Calculated properties

When an extra Li atom in amorphous TiB2 (relaxed from the largest voids, mean over sites) is calculated with r2SCAN (remark: this method missed its lab check; a learned potential made the glass; the glass settled further at some sites; some hops end in hardly any well; single hops understate the barrier to diffusion), the min E<sub>m</sub> (single hop) is 2.01 eV and the transition-state solution energy for the easiest hop, relative to bulk lithium is 1.72 eV.
We ran PBEsol on r²SCAN geometries on an Ga atom inserted into amorphous Ni<sub>60</sub>Nb<sub>40</sub> (inserted into the largest voids, then relaxed, average over sites) (remark: the same calculation in r2SCAN missed its lab check; a learned potential made the glass; single hops understate the barrier to diffusion) and found that its min E<sub>m</sub> (single hop) is 1.19 eV.
We ran RPBE on r²SCAN geometries on an In atom inserted into amorphous TiSi (inserted into the largest voids, then relaxed, average over sites) (remark: the same calculation in r2SCAN missed its lab check; a learned potential made the glass; other atoms move most in some hops; some hops end in hardly any well; single hops understate the barrier to diffusion) and found that its min E<sub>m</sub> (single hop) is 1.61 eV and its transition-state solution energy for the easiest hop, relative to bulk indium is 3.15 eV.
When an Y atom inserted into amorphous Ta<sub>40</sub>W<sub>35</sub>Si<sub>25</sub> (inserted into the largest voids, then relaxed, average over sites) is calculated with RPBE on r²SCAN geometries (remark: the same calculation in r2SCAN missed its lab check; a learned potential made the glass; some hops end in hardly any well; single hops understate the barrier to diffusion), the min E<sub>m</sub> (single hop) is 2.35 eV and the transition-state solution energy for the easiest hop, relative to bulk yttrium is 4.85 eV.
We ran r2SCAN on an Sb atom inserted into amorphous Ti<sub>42</sub>Si<sub>8</sub>N<sub>50</sub> (inserted into the largest voids, then relaxed, average over sites) (remark: this method missed its lab check; a learned potential made the glass; the glass settled further at some sites; single hops understate the barrier to diffusion) and found that its min E<sub>m</sub> (single hop) is 2.57 eV and its transition-state solution energy for the easiest hop, relative to bulk antimony is 3.02 eV.
We ran PBEsol on r²SCAN geometries on an extra V atom in amorphous W2C (relaxed from the largest voids, mean over sites) (remark: the same calculation in r2SCAN missed its lab check; a learned potential made the glass; the glass settled further at some sites; single hops understate the barrier to diffusion) and found that its min E<sub>m</sub> (single hop) is 1.87 eV and its transition-state solution energy for the easiest hop, relative to bulk vanadium is 1.31 eV.
We ran r2SCAN on an Ag atom inserted into amorphous Pd<sub>80</sub>Si<sub>20</sub> (inserted into the largest voids, then relaxed, average over sites) (remark: this method missed its lab check; a learned potential made the glass; single hops understate the barrier to diffusion) and found that its min E<sub>m</sub> (single hop) is 0.90 eV.
When an Hf atom inserted into amorphous Ta<sub>50</sub>N<sub>32</sub>O<sub>18</sub> (inserted into the largest voids, then relaxed, average over sites) is calculated with r2SCAN (remark: this method missed its lab check; a learned potential made the glass; some hops don't start from their lowest state; single hops understate the barrier to diffusion), the min E<sub>m</sub> (single hop) is 1.11 eV and the transition-state solution energy for the easiest hop, relative to bulk hafnium is -0.14 eV.